Simulation summary

We ran HSE06 on the (100) facet of cadmium mercury sulfide CdHg2S3 (Cmc21) (12.4 Å thick layer) and found that its calculated minimum direct band gap is 1.946 eV.